First-principles data

rock-salt LaP in Fm-3m was studied in DFT-HSE06, where its theoretical bandgap equals 0.13 eV.
Within r²SCAN+rVV10, HfS2 in R-3m is found to have a magnetization M of 0.00 μB per atom.
GaLaO4Zn in I-4 was studied in r²SCAN, of the electrons alone, at long wavelengths, where its n equals 1.977 and its double refraction equals 0.049.
Within HSE06+D3, Sr5Pb3TeBr14 in Imm2 is found to have a V/N of 29.9 Å3/atom.
Within r²SCAN+rVV10, NbCl5 in C2/m is found to have a magnetization M of 0.00 μB per atom.
TiIn3 in I4/mmm was studied in isotropic Eliashberg theory in PBEsol, where its isotropic Migdal–Eliashberg critical temperature equals 0.0 K.
Within Boltzmann equation in PET-MAD, on a structure that the potential relaxed and DFT didn't, PtGeO4 in P2/m (temperature: 300) is found to have an isotropic average of the lattice thermal conductivity κl at 300 K from MLP-based BTE calculations of 31.30 W/(m·K), a highest principal lattice thermal conductivity at 300 K from the Peierls–Boltzmann equation with a machine-learned force field of 48.72 W/(m·K), a min. principal κL (300 K, BTE, MLIP) of 20.72 W/(m·K), a MLIP-based Boltzmann-transport lattice thermal conductivity anisotropy (highest/lowest direction) at 300 K of 2.35, a κL,avg (300 K, isotopically pure, BTE, MLIP) of 31.90 W/(m·K) and an average phonon linewidth-to-frequency ratio at 300 K from the Boltzmann transport equation with a machine-learned interatomic potential of 1.1 %.
AcOBr in P4/nmm was studied in DFT-PBEsol, where its D_calc equals 7.94 g/cc. Experimentally, it has a density of 7.89 g/cm³ (tetragonal).